* monoclinic Re2Sc2C3 [C2/m, #12]: r2SCAN+rVV10 largest principal plasma frequency 4.00 eV, ratio of the highest to the intermediate plasma energy ħω_p 1.2